amorphous In-Ga-O with In:Ga = 1:1, Ga atom (neighbours O at 1.81, 1.86 and 1.91 Å; H at 1.54 Å; nearest metal Ga at 2.95 Å; 1.54 Å from the defect) at an O vacancy with one H 3.2 Å away (charge -1; as H on metal; the missing O was bonded to 1 In and 2 Ga; the metals nearest to the vacant site are In at 1.7 Å, Ga at 1.7 Å, Ga at 2.2 Å, Ga at 2.6 Å and Ga at 3.5 Å)
functional: LAK ΔSCF on r2SCAN geometries
remark: not checked against measurements; a learned potential made the glass; metals trap two of the electrons, and in HSE06 such forms are almost never as stable as charge +1; includes a lasting rearrangement of the glass; without the cell's charged background, about 0.2 eV higher per unit of positive charge
Ga 2p core-level binding energy shift relative to the Ga average in the defect-free film: -0.41 eV

zinc-blende Si0.5Ge0.5 (F-43m), B–O defect pair (B_Ge–O_i), an ordered alloy, charge -1, Cs symmetry, local vibrational mode: the 11th highest of 11, in a phonon gap
functional: DFT-r2SCAN
remark: its lab check passed, but had no case like this
Δω_harm (¹⁶O → ¹⁸O at the defect O): -2.2 1/cm
change in harmonic wavenumber when the defect's boron-11 atom is replaced by boron-10: 1.3 1/cm
harmonic frequency shift on substituting ³⁰Si for ²⁸Si at a neighboring site 1.59 Å from the defect O atom: -2.6 1/cm

the aqueous cleavage of the Si-Si bond of SiF3-SiH2CH3 (a cluster model of carbon-doped silicon) by F⁻, 3 further explicit waters, etchant at 1 mol/L, associative path
functional: DLPNO-CCSD(T)/CBS//B3LYP-D4 plus ωB97M-V/SMD solvation
remark: this method missed its lab check
G(first intermediate, adduct) − G(separated reactants) at 25 °C: -12.9 kJ mol⁻¹
G(TS2) − ΣG(isolated reactants) for the Si–O bond-forming step at 25 °C: 15.8 kJ mol⁻¹
Gibbs free energy change from the separated reactants to the second intermediate, an adduct, at 25 °C: 15.3 kJ mol⁻¹
Gibbs energy of the third transition state relative to the separated reactants (Si-Si breaks and H transfer, 25 °C): 95.4 kJ/mol
ΔG_PC relative to isolated reactants (T = 25 °C): -132.0 kJ mol⁻¹

solid Cu3(C9H24N3Si2)2(hmds) (C9H24N3Si2 has SMILES CN(C)C(=N[Si](C)(C)C)[N-][Si](C)(C)C), C2/c molecular crystal with 2 formula units in the primitive unit cell
functional: r2SCAN+rVV10//rev-vdW-DF2
remark: the same calculation in rev-vdW-DF2 missed its lab check on differences between like compounds
sublimation energy excluding zero-point and thermal contributions: 176.4 kJ mol⁻¹
Δ_subH at 298 K: 174.5 kJ mol⁻¹

Si3H8* + Cl* -> SiH3SiH2SiH2* + HCl* on Si/Ti-terminated Ti5Si3 (0001)
functional: RPBE//rev-vdW-DF2
remark: not checked against measurements; the program warned about an electronic state; an adsorbate has partly split
ΔE_rxn (species adsorbed separately): 1.82 eV

AlH3(N(CH3)3) adsorbed on Al/Ni-terminated NiAl(110) precovered with 0.6 iPr-amd per nm², 1.64 nm² cell, iPr-amd: N,N'-diisopropylacetamidinate
functional: rev-vdW-DF2
d_min(Al–Ni), adsorbate Al to surface Ni: 2.42 Å
minimum Al-Al bond length between adsorbate and surface: 2.86 Å
d_min(H–Ni), adsorbate H to surface Ni: 1.56 Å
Al–N bond distance in the adsorbate: 2.10 Å
maximum C–N bond distance in the adsorbate: 1.49 Å
maximum Al–H bond distance in the adsorbate: 1.85 Å

amorphous phase of In-Ga-Zn-O with 3:2:1 cation stoichiometry, O atom (bonded to 2 In and 1 Ga; 3.56 Å from the defect) at an O vacancy holding two H (charge +2; as one H on metal and a hydroxyl; the missing O was bonded to 2 In and 1 Ga; nearest metals In at 2.0 Å, In at 2.1 Å, Ga at 2.8 Å, Ga at 3.0 Å and Ga at 3.4 Å)
functional: HSE06 on r2SCAN geometries
remark: such values missed their lab check; a learned potential made the glass
oxygen-17 quadrupolar coupling C_Q: -4.09 MHz

amorphous Ga-Zn-O with Ga:Zn = 1:2, H atom (neighbours Ga at 1.73 Å (which has 4 O), Zn at 1.82 Å (3 O); nearest O at 2.55 and 2.92 Å) at an O vacancy holding one H (charge +1; as H on metal; the missing O was bonded to 2 Ga and 1 Zn; nearest metals Zn at 1.9 Å, Ga at 2.0 Å, Ga at 2.4 Å, Zn at 3.2 Å and Ga at 3.3 Å)
functional: DFT-r2SCAN
remark: such values missed their lab check, which had only other elements; a learned potential made the glass; the sign means little, as η is near 1
quadrupolar coupling C_Q(²H): 0.037 MHz
EFG asymmetry parameter η: 0.97

cubic gold dialuminide (Fm-3m), Al-site Ag (Ag_Al)
functional: optB86b-vdW on r2SCAN geometries
remark: not checked against measurements
dissolution energy of Ag with elemental bulk Ag and Al as reference states: 0.94 eV

cubic zirconium(III) nitride (Fm-3m), diffusion of interstitial vanadium
functional: PBEsol on r2SCAN geometries
remark: not checked against measurements
activation energy for migration in three dimensions: 0.72 eV
solution energy at the highest saddle point, relative to bulk V: 8.41 eV

one Ag atom on an otherwise adsorbate-free monoclinic HfO2(-111) slab
functional: rev-vdW-DF2
remark: the same calculation in r2SCAN+rVV10 missed its lab check on metal adatoms
atomic adsorption energy with respect to the isolated atom (negative means binding): -0.690 eV

β-trisilicon tetranitride (P63/m), Zn interstitial (Zn_i), uncharged defects at 1E20/cm3, mean over crystal directions
functional: HSE06 (partly with r2SCAN force constants) + T-matrix and Boltzmann transport
remark: the same calculation in r2SCAN missed its lab check; this method makes the pure crystal's conductivity far too high; a defect's relative effect may be much too large; rough, as an atom is too loosely held to be harmonic
lattice thermal conductivity suppression (1 − κ_L/κ_L,0) at 300 K: 43 %

hexagonal tantalum disilicide (P6222), Cl interstitial (Cl_i), alternative low-energy site, Cl coordinated by 5 Si and 2 Ta, 0.87 Å from the nearest ideal Si position, with host Si displaced off-lattice
functional: DFT-r2SCAN
Cl LVM energy (lowest of 3 modes, fixed host): 31 meV
second-lowest of the three local vibrational mode energies of Cl (host atoms fixed): 47 meV
highest vibrational mode energy ħω of Cl (host atoms fixed): 52 meV

CH3C(CH2)CH3 adsorbed on Si-terminated Mo3Si(110) precovered with 14.8 Si per nm², 1.35 nm² cell
functional: rev-vdW-DF2
remark: this method missed its lab check on clean surfaces; the surface itself rearranges; the layer rearranges into a higher form than its reference, and a lower one may exist; an adsorbed state may be short-lived; the layer has a lower arrangement that the search missed; it binds differently on the clean surface
shift in adsorption energy vs. the clean surface (positive if weaker): -0.97 eV

gaseous Sn(tBu)(NMe2)3, name: (tert-butyl)tris(dimethylamido)tin
functional: binary-encounter-Bethe (BEB) theory on Hartree-Fock orbitals with an ωB97M-V threshold
remark: this method missed its lab check
maximum of the total ionization cross section σ_ion(E) for electron collisions: 38.0 Å²

2H-aluminium nitride, Al-site Mo (Mo_Al), total magnetization (μB): 0 for q = +3, 1 for q = +2
functional: DD-r2SCAN
ΔQ in the one-dimensional configuration coordinate diagram (+3/+2): 1.15 amu^½ Å
ΔR_max between charge states +3 and +2: 0.08 Å